Simulation summary

Ba2Cd(HPO4)2(H2PO4)2 (P21/c), (011) surface, ending in H (out of BaHO2) over BaO2 (out of BaHO2) and HO by DFT-r2SCAN => E_surf 0.4 J/m²
B4 Mn1 Pr1 (Pbam), (110) surface, terminated by PrB over B by DFT-r2SCAN => E_surf 2.3 J/m²
B2 TiRu (Pm-3m), (100) surface, ending in half a plane of Ru over Ti by DFT-r2SCAN => E_surf 3.0 J/m²
SrAu2Al2 (P4/nmm), (112) surface, ending in AuAl over Sr2Au2Al2 by DFT-r2SCAN => E_surf 0.9 J/m²
delafossite SmCuO2, (01-15) surface, terminated by half a layer of SmO2 over Cu by DFT-r2SCAN => E_surf 1.1 J/m²
Ti2NiIr (Fm-3m), (110) surface, ending in Ti2NiIr over Ti2NiIr by DFT-r2SCAN => E_surf 1.8 J/m²
yttrium tantalate (P21/c), (11-1) surface, terminated by O over O and O by DFT-r2SCAN => E_surf 0.9 J/m²
diniobium carbide (Pbcn), (111) surface, terminated by Nb over Nb, Nb and 2 C by DFT-r2SCAN => E_surf 2.8 J/m²
antiperovskite Fe3PdN, (110) surface, terminated by half a layer of Fe over FePdN by DFT-r2SCAN => E_surf 2.1 J/m²
Fe5 Ir1 (Cmmm), (010) surface, terminated by 2 Fe over FeIr by DFT-r2SCAN => E_surf 2.6 J/m²
Mo1 Sb4 V4 (I4/m), (210) surface, terminated by VSb (out of V4MoSb2) over Sb, V3MoSb (out of V4MoSb2) and Sb by DFT-r2SCAN => E_surf 0.7 J/m²
Fe2 O9 S2 (C2/m), (11-1) surface, terminated by O (out of OS) over O, S (out of OS) and O by r²SCAN+U => E_surf 0.5 J/m²
Au1 Sb1 Te1 (C2/c), (001) surface, terminated by Te over Au by r²SCAN+rVV10 => E_surf 0.6 J/m²
Co1 Cu2 Sc8 (C2/m), (001) surface, terminated by Sc over Sc and Cu by DFT-r2SCAN => E_surf 1.6 J/m²
Ru4 Si3 (Pnma), (001) surface, terminated by RuSi over RuSi and Ru by DFT-r2SCAN => E_surf 2.3 J/m²
BaNi2Al5 (Immm), (103) surface, ending in Ni over BaAl5 by DFT-r2SCAN => E_surf 1.2 J/m²